DFT results

MoGa intermetallic in Pm$\bar{3}$m, #221; rSCAN (remark: doubtful: it includes the strain energy of another functional's geometry); total energy with respect to the I41/amd structure: 71.58 meV atom⁻¹